Simulation summary

When a neutral Al vacancy (site 1 of 5) in InAl5Sb6 in P3m1 (48-atom cell, from the pure elements) is calculated with r2SCAN+rVV10 (remark: doubtful), the formation energy is 2.69 eV.

We ran r²SCAN on the Sc_Zr defect (site 3 of 3) in Hf2Zr6CN7 in P-1 (substituted fraction x = 1/12) and found that its density of states within about 0.4 eV of the Fermi level is 0.284 states/eV per atom.